First-principles data

Q: What does r²SCAN give for rhombohedral SrCa3N (No. 160)?
A: The enthalpy of formation is -0.5 eV/atom.

Task: estimate the r²SCAN result for FeAl(PO4)2 (C2).
Answer: total magnetic moment per atom 0.0 μB per atom